LaCoRhSn$_2$ [P4/nmm]
functional: r²SCAN
bulk modulus: 97 GPa

Ta3Nb [Cmcm]
functional: r²SCAN
bulk modulus: 196 GPa

Ca2FeRhO6 [P-1]
functional: r2SCAN+U
bulk modulus: 172 GPa

Mg2Sn2AsP3 [C2]
functional: r2SCAN+rVV10
bulk modulus: 62 GPa

SrUO$_2$(SeO$_3$)$_2$ [P$\bar{1}$]
functional: r²SCAN
bulk modulus: 33 GPa

orthorhombic perovskite SrTcO$_3$ [Pnma]
functional: r²SCAN
bulk modulus: 187 GPa

Mn(AsF$_6$)$_2$ [I$\bar{4}$2d]
functional: r2SCAN+U
bulk modulus: 20 GPa

CaCu$_2$Ga [R$\bar{3}$m]
functional: r²SCAN
bulk modulus: 64 GPa